Computed values

Compound; Symmetry; Theory; Remark; Energy of mixing from ZrRu and ScRu in the Pm-3m structure [meV/atom]
ZrScRu2; P4/mmm; WC; doubtful: it includes the strain energy of another functional's geometry; -57.45